Calculated properties

We ran r2SCAN+U on V$_2$In$_2$O$_7$ [C2/m] and found that its surface oxygen vacancy formation energy is 2.93 eV. When Mn2ErO5 [Pbam, No. 55] (element: O, face: (1 0 0)) is calculated with r2SCAN+U, the surface oxygen vacancy formation energy is 2.35 eV. We ran DFT-r2SCAN on TaSbO4 [Pnna] and found that its surface oxygen vacancy formation energy is 3.99 eV. We ran DFT-r2SCAN on Pr2W3O12 [C2/c] and found that its surface oxygen vacancy formation energy is 4.75 eV. When Al$_2$FeLi$_3$O$_6$ [C2/m] is calculated with DFT-r2SCAN, the surface oxygen vacancy formation energy is 4.04 eV. We ran r2SCAN+U on MgNi4O8 [R-3m] and found that its surface oxygen vacancy formation energy is 1.09 eV. When V$_3$Sc$_2$O$_8$ [P$\bar{1}$] is calculated with r2SCAN+U, the surface oxygen vacancy formation energy is 4.78 eV. When 2H-barium nickel trioxide is calculated with r2SCAN+U, the surface oxygen vacancy formation energy is 1.45 eV.